DFT results

r2SCAN on r2SCAN+rVV10 geometries gives a surface Zr atom (bonded to 6 O, and to N of the adsorbate; 1.5 Å below the adsorbate-free surface's top heavy atom; one of 2 alike) beside intact adsorbed HfCp(NMe2)3 on surface-hydroxylated m-ZrO$_2$($\bar{1}$11) (4.5 OH_br/nm²) (areal coverage of 0.75 per square nanometer) (remark: partly dissociated, with a bond stretched by over 18%; at best metastable, as a reacted form is lower; a bond of the surface opens) a Bader charge of Zr (ground state) of 2.64 e and a range of the initial-state Zr 3d5/2 shifts over the like atoms (highest less lowest) of 0.21 eV.